Calculated properties

r²SCAN+rVV10 gives the ligand transfer F* + SiHCl(CH3)2 → Cl* + SiHF(CH3)2, which hands Cl to a top Zn atom (originally bonded to 5 F) on ZnF2(110) (1.65 nm² cell) a Bader charge of the reacting Zn atom at the transition state of 1.47 e, a Bader charge of the reacting F atom at the transition state of -0.82 e, a Bader charge of the reacting Si atom at the transition state of 2.89 e and a Bader charge of the reacting Cl atom at the transition state of -0.67 e. r²SCAN+rVV10 predicts that the reaction AlCl3 → AlCl2* + Cl* (dissociative adsorption) on amorphous InGaZnO₄ with no terminating surface groups (simulation cell of area 1.16 nm²) (remark: one patch of a glass that a learned potential made; charges from the smooth valence density) has a Bader charge of the reacting Zn atom at the transition state of 1.23 e, a Bader charge of the reacting O atom at the transition state of -1.43 e, a Bader charge of the reacting Al atom at the transition state of 2.44 e and a Bader charge of the reacting Cl atom at the transition state of -0.67 e. r²SCAN+rVV10 predicts that the ligand transfer O* + SF4 → O-SF3* + F*, which hands F to a top Zn atom (originally bonded to 3 O) on clean wurtzite ZnO(10-10) surface (cell area 1.34 nm²) has a Bader charge of the reacting Zn atom at the transition state of 1.29 e, a Bader charge of the reacting O atom at the transition state of -1.18 e, a Bader charge of the reacting S atom at the transition state of 2.43 e and a Bader charge of the reacting F atom at the transition state of -0.72 e.